At the PBEsol level, the (110) surface of Ba2Al in C2/m (8.8 Å film) shows a density of states within about 0.2 eV of the Fermi level of 1.125 states/eV per atom.
According to HSE06, Ni5Ga4Al in #123 has a density of states within about 0.2 eV of the Fermi level of 0.278 states/eV per atom.
According to r2SCAN, a sheet of V2CS2 in #164 (2 layers thick) has a density of states within about 0.2 eV of the Fermi level of 0.326 states/eV per atom.
At the HSE12s level, the Ti5Pd(110) surface in #123 (film thickness 6.1 Å) shows a density of states within about 0.2 eV of the Fermi level of 0.919 states/eV per atom.
According to PBEsol, a (100) film of Ta8Pd (about 10 Å thick, with Ti for the outermost Ta) has a density of states within about 0.2 eV of the Fermi level of 1.183 states/eV per atom and a spin polarisation near the Fermi level of 4.62 %.
According to r2SCAN+SOC, the Mg3Pd2In(110) surface in #123 (film thickness 8.7 Å) has a density of states within about 0.2 eV of the Fermi level of 0.430 states/eV per atom.
At the PBEsol level, the Ni7Cu2(11-20) surface in #162 (film thickness 6.4 Å) shows a density of states within about 0.2 eV of the Fermi level of 1.544 states/eV per atom, a spin polarisation near the Fermi level of -75.88 % and a largest spin moment on one atom of 0.724 μB.
At the HSE06 level, the La5YAs6(010) surface in #12 (film thickness 19.3 Å) shows a density of states within about 0.2 eV of the Fermi level of 0.080 states/eV per atom.
According to PBEsol, the (001) surface of RuO2 in C2/m (10.8 Å film) has a density of states within about 0.2 eV of the Fermi level of 0.608 states/eV per atom.
According to HSE06, the Sc2Cu2Bi(101) surface in #127 (film thickness 5.0 Å) has a density of states within about 0.2 eV of the Fermi level of 0.563 states/eV per atom.
At the PBEsol level, the (110) surface of MgAg2Cu in Fm-3m (11.1 Å film) shows a density of states within about 0.2 eV of the Fermi level of 0.328 states/eV per atom.
At the r2SCAN+rVV10 level, Fe2PtPdNi2 in #123 shows a density of states within about 0.2 eV of the Fermi level of 0.923 states/eV per atom, a spin polarisation near the Fermi level of -65.20 % and a largest spin moment on one atom of 3.178 μB.
According to HSE06, V5Mo3 in P4/mmm has a density of states within about 0.2 eV of the Fermi level of 0.877 states/eV per atom.
At the HSE06 level, the PdAuSn6Sb2(100) surface in #5 (film thickness 11.6 Å) shows a density of states within about 0.2 eV of the Fermi level of 0.340 states/eV per atom.
According to LDA, a (100) film of CaPtAl (about 7 Å thick) has a density of states within about 0.2 eV of the Fermi level of 0.694 states/eV per atom.
At the r2SCAN level, NpPt in Cmcm (remark: doubtful: the cells may be in different spin or electronic states, so their differences needn't come from the stated change) shows a density of states within about 0.2 eV of the Fermi level of 1.018 states/eV per atom, a spin polarisation near the Fermi level of 46.25 % and a largest spin moment on one atom of 3.749 μB.
At the HSE06 level, the TaV2Fe3(101) surface in #123 (film thickness 10.7 Å) shows a density of states within about 0.2 eV of the Fermi level of 0.274 states/eV per atom.
According to PBEsol, the ZrWCoSi2(100) surface in #119 (film thickness 5.6 Å) has a density of states within about 0.2 eV of the Fermi level of 0.816 states/eV per atom, a spin polarisation near the Fermi level of 1.79 % and a largest spin moment on one atom of 0.265 μB.
At the r2SCAN+D3(BJ) level, YScSi in #139 shows a density of states within about 0.2 eV of the Fermi level of 1.099 states/eV per atom.
According to v2-sregTM, the Ir2PdGa3(110) surface in #123 (film thickness 8.2 Å) (remark: doubtful) has a density of states within about 0.2 eV of the Fermi level of 0.522 states/eV per atom.
At the BLYP+U+SOC level, DyCuSn in #186 shows a density of states within about 0.2 eV of the Fermi level of 0.169 states/eV per atom, a largest spin moment on one atom of 4.897 μB and a largest orbital moment on one atom, in size of 2.468 μB.
At the HSE06 level, the LuNi(010) surface in #62 (film thickness 4.0 Å) shows a density of states within about 0.2 eV of the Fermi level of 0.300 states/eV per atom.
According to HISS, a (101) film of MoCr8 (~8 Å thick ({310} of the parent cubic lattice), outermost Cr replaced by W) has a density of states within about 0.2 eV of the Fermi level of 0.578 states/eV per atom.
According to HSE06, MgLa2Y in #119 has a density of states within about 0.2 eV of the Fermi level of 1.155 states/eV per atom and a mean Fermi velocity of 2.927 10⁵ m/s.